the gas-phase dissociation NbCl5(C2H4) → NbCl5 + C2H4 by ωB97M-V//ωB97X-D3(BJ) (remark: not checked against measurements) -> 0 K bond dissociation energy 0.26 eV
α-cristobalite SiO2(101) with a single-silanol density of 4.9 nm⁻², band of the Hf-O stretch of OH bonded to Hf (mixed with the motion of the slab's own bonds; the higher in wavenumber of 2 such; one mode per cell) at the reacting site after the step Hf-O-H* + SiH(NMe2)3 → Hf-O-SiH(NMe2)2* + HNMe2 (earlier: HfCl4 binds at O-H and loses Cl as HCl, then H2O replaces the grafted group's Cl with OH, releasing HCl (three times)), 1.6 nm² surface cell by r2SCAN+rVV10 (remark: not checked against measurements; the product may have lower forms; less sure, as it couples to atoms that were held) -> infrared band strength per cell for out-of-plane polarisation 27 km/mol
monoclinic (P21/c) HfO2 with Sr on 3.12% of the cation sites and W on 3.12% of the cation sites, stress-free, one quasi-random Hf30SrWO64 cell by GGA-PBEsol (remark: not checked against measurements) -> relative energy with respect to the ferroelectric Pca2_1 phase -51.0 meV per formula unit
Si, Ga_Si-Sn_Si, total magnetic moment 0 μB for q = +1 and 1 μB for q = 0 by HSE06 (remark: one charge would lose its carrier to a band; from an extrapolated curve; such barriers missed their lab check, and real ones can be far lower) -> Eb,n (classical, CC diagram, q = +1 before capture) 2.45 eV
α-Al2O3 (R-3c), F on O's site, net spin 0 μB at charge +1 and 1 μB at charge 0 by HISS (remark: one charge is never the lowest (negative U); this method missed its lab check) -> (1+/0) charge transition level above the VBM 8.90 eV, (1+/0) charge transition level below the CBM 0.54 eV
ferroelectric o-phase (Pca21) Hf0.5Zr0.5O2 (001) layer between two grounded O-terminated IrO2 (100) contacts, 8 cation planes thick, ordered alloy, rutile IrO2 strained to fit the film, abrupt single-domain model, polarization counted from cubic fluorite, with 1/2 O removed and 1/2 F added for each outermost cation at its top interface, at the bottom electrode by RPBE on r2SCAN+rVV10 geometries (remark: the same calculation in r2SCAN+rVV10 missed its lab check; an electrode reconstructed; includes any change in the interface's bonding) -> switching-induced shift of the electron injection barrier (P away from minus toward the electrode) 1.93 eV
amorphous oxide with a metal composition of In:Ga:Zn = 4:1:1, Ga atom (neighbours O at 1.83, 1.89 and 1.91 Å; H at 1.60 Å; nearest metal Zn at 2.84 Å; 1.6 Å from the defect) at interstitial H (charge -1; as H on metal; nearest metals Ga at 1.6 Å, Zn at 1.8 Å, In at 2.5 Å, Zn at 2.7 Å and Ga at 3.1 Å) by r2SCAN ΔSCF (remark: not checked against measurements; a learned potential made the glass; usually not the lowest form at this charge; includes a lasting rearrangement of the glass; without the cell's charged background, about 0.2 eV higher per unit of positive charge) -> Ga 2p core-level binding energy shift relative to the Ga average in the defect-free film -0.03 eV
Cl transfer to the surface (AlCl3* → AlCl2* + Cl*) on the Al-terminated Al3Ta(110) slab with a preadsorbed Br layer of 7.2 atoms nm⁻², supercell area of 1.4 nm² by rev-vdW-DF2 (remark: this method missed its lab check on clean surfaces' barriers; the layer has a lower arrangement that the search missed; the surface itself rearranges; may include a further rebuilding of the surface; any barrier to entering the layer is left out) -> transition-state level on the energy profile, with the gas-phase reactant as zero -0.18 eV
amorphous In-Ga-Zn oxide (In:Ga:Zn = 2:3:1), O atom (bonded to 2 In and 1 Ga; to 2 In, 1 Ga and 1 Zn without the defect; 3.23 Å from the defect) at an O vacancy with one H 3.4 Å away (charge -1; as H on metal; the missing O was bonded to 2 In, 1 Ga and 1 Zn; the metals nearest to the vacant site are In at 1.5 Å, In at 1.8 Å, In at 2.6 Å, In at 2.8 Å and Ga at 3.4 Å) by r²SCAN (remark: not checked against measurements; a learned potential made the glass; metals trap two of the electrons, and in HSE06 such forms are almost never as stable as charge +1; without the cell's charged background, about 0.2 eV higher per unit of positive charge; with the core hole its sign may differ) -> initial-state ΔBE(O 1s) vs. the O mean in the defect-free film -0.09 eV, O 1s binding energy shift in the initial-state approximation, relative to the same atom without the defect -0.10 eV
TiTaN2 (I41/amd), V on Ti's site, an ordered alloy by RPBE on r2SCAN geometries (remark: not checked against measurements) -> dissolution energy of V with elemental bulk V and Ti as reference states 1.50 eV
wurtzite ZnO (P63mc), Ga on Zn's site next to a vacancy of O, net spin 0 μB at charge +3 and 1 μB at charge +2, in a metastable form at charge +2 by r²SCAN (remark: one charge is never the lowest (negative U); the pair isn't bound at some charges; such values missed their lab check) -> energy released on relaxing charge state +3 from the equilibrium geometry of charge state +2 to its own 1.10 eV, electron–phonon coupling strength (Huang–Rhys factor) in charge state +3, from the geometry of charge state +2 69, effective phonon frequency ħΩ for charge state +3 in the +3/+2 configuration coordinate diagram 14 meV, effective phonon frequency ħΩ for charge state +2 in the +3/+2 configuration coordinate diagram 13 meV
V_Ga near the interface of pseudomorphic Al0.25Ga0.75N on GaN(0001), in GaN, 3.6 Å from interface 1 (GaN (0001), Ga face, against Al0.25Ga0.75N), 4 N neighbours by HSE06 (remark: one site in one model; a metastable level; a broken-symmetry spin state; this method missed its lab check) -> (+1/0) charge transition level above the VBM of GaN 0.72 eV, E_CBM(GaN) − ε(+1/0) 2.49 eV, (+1/0) charge transition level above the VBM of Al0.25Ga0.75N 0.96 eV, E_CBM(Al0.25Ga0.75N) − ε(+1/0) 2.75 eV
vitreous TiO2, reaction Ti-O + CH3OH → Ti-OCH3 + H-O of one molecule with one Ti-O bond, transition state for attack at the Ti of one TiO6 unit, on a typical 1.96 Å bond whose leaving O is shared by 3 Ti at 99° and 102° to it by r2SCAN+rVV10 (remark: a learned potential made the glass; other bonds change too; the attacked bond doesn't fully break) -> r(Ti_attacked–O_leaving) 2.18 Å, Ti–O distance (attacked atom to the molecule's O) 1.96 Å, O–H distance (O from the molecule, H the transferred atom) 1.53 Å, r(leaving O···transferred H) 1.01 Å
clean Ag(111), band of the umbrella of CH3 bonded to Si (3 modes per cell) at the reacting site after the step SiMe3(NMe2) → SiMe3* + NMe2*, 1.2 nm² surface cell by rev-vdW-DF2 (remark: not checked against measurements; the product may have lower forms) -> infrared band strength per cell for out-of-plane polarisation 0.6 km/mol
NiAl (Pm-3m), Sc on Ni's site by PBEsol on r2SCAN geometries (remark: not checked against measurements) -> dissolution energy of Sc with elemental bulk Sc and Ni as reference states 2.14 eV
AlN, Si_Al-Va_N, spin-polarized, total moment 1 μB at charge state -1 and 0 μB at charge state -2, not the lowest-energy structure but a metastable one at charge state -2 by r2SCAN + one-dimensional multiphonon theory with HSE06 coupling (remark: one charge is never the lowest (negative U); a lower electronic state was found; depends on where the coupling is taken; such values missed their lab check badly, and real capture can be far faster) -> direct nonradiative multiphonon electron capture cross section at T = 300 K, initial charge state -1 5.6e-22 cm²